We ran r2SCAN ΔSCF on r2SCAN+rVV10 geometries on a Cl atom (bonded to Si; accepting an H bond from O; one of 3 alike) of intact adsorbed SiCl4 on amorphous InGaZnO4 with a surface OH density of 6.9 nm⁻² (surface coverage 0.86 nm⁻²) (remark: its lab check passed, but had no case like this; one small patch, and a learned potential made the glass; the surface is metastable, as it has a lower form; at best metastable, as a reacted form is lower) and found that its Cl 2p3/2 binding energy (referenced to the vacuum level of the adsorbate-free surface, calibrated to one measured line) is 203.72 eV.
When a Cl atom (in Cl2Hf; bonded to Hf) of the adsorbed product of the step O-H* + O-HfCl3* → (O)2HfCl2* + HCl (earlier: HfCl4 binds at O-H and loses Cl as HCl) on hydroxylated (-111) face of monoclinic-phase HfO2 bearing 2.3 terminal and 2.3 bridging OH groups per square nanometer (surface coverage 0.76 nm⁻²) is calculated with r2SCAN ΔSCF on r2SCAN+rVV10 geometries (remark: its lab check passed, but had no case like this; the product may have lower forms), the Cl 2p3/2 binding energy (referenced to the vacuum level of the adsorbate-free surface, calibrated to one measured line) is 204.25 eV.
When a Cl atom (bonded to Si of the surface) of reacted GaCl3 (split into Cl2Ga (on Ni and Si) and Cl (on Si)) on bare NiSi(010), in the setting Pnma, whose b is the shortest axis (coverage 0.89 per nm²) is calculated with RPBE ΔSCF on r2SCAN+rVV10 geometries (remark: its lab check passed, but had no case like this; the thin slab distorts; the surface is metastable, as it has a lower form; other products may be lower), the Cl 2p3/2 binding energy (referenced to the Fermi level, calibrated to one measured line) is 198.48 eV.
We ran RPBE ΔSCF on r2SCAN+rVV10 geometries on a Cl atom (in Cl3MoO; bonded to Mo, and to Mo of the surface; one of 2 alike) of reacted MoOCl4 (split into Cl3MoO (on Mo and O) and Cl (on Mo)) on O-covered Mo(110) (0.50 ML, threefold sites, 2×1) (surface coverage 0.89 nm⁻²) (remark: its lab check passed, but had no case like this; other products may be lower) and found that its Cl 2p3/2 binding energy (referenced to the Fermi level, calibrated to one measured line) is 198.65 eV.